compound	space group	case	theory	remark	result
SrLaIn	P6_3/mmc, #194	(10-13) face	r²SCAN	perhaps lowered by a distortion	γ_surf 0.7 J/m^2
TaMo7	Immm	-	r²SCAN	-	Wulff shape elongation 1; flatness of the minimum-surface-energy crystal shape 1; area-averaged γ of the equilibrium crystal shape (ECS) 3.12 J/m^2; formation energy E_f of 5 nm NPs 0.317 eV atom⁻¹; sphericity of the Wulff shape 0.96
SrCu4Zn8	I4/mmm, #139	-	r²SCAN+rVV10	-	ρ 7.54 g/cc; energy relative to competing phases 48 meV/atom; atomisation energy per atom 2.60 eV atom⁻¹; DOS(E_F) 0.39 per eV per atom
Ca2LaRuO6	Pc, #7	(010) face	r²SCAN	-	γ_surf 1.1 J/m^2